DFT results

Q: What does vdW-DF-cx give for Ti2Ru (I4/mmm)?
A: The ΔE_f is -0.51 eV/atom.

Q: What does DFT-HSE06 give for Ir2CoNi (C2/m)?
A: The D(E) averaged from about 0.2 eV below to about 0.2 eV above E_F is 0.405 states/eV per atom, the spin polarisation near the Fermi level is -23.67 % and the largest single-site spin moment (m_max) is 2.395 μB.